GGA-PBEsol gives orthorhombic Al2 As2 In1 P1 (Immm) (at the lattice parameters of GaAl2PAs2) (remark: without LO-TO splitting) an ω_max(Γ) of 321 1/cm.